Simulation summary

PBEsol on HSE06 geometries run on c-Si, C_{Si}-Cᵢ associate, charge 0, spin 1, about D2d symmetry, nucleus: Si with 4 Si at 2.35 Å, 5.49 Å from the atom with the most spin, mean of 8 alike finished: net spin on the atom (in its Voronoi cell) = 0.014 electrons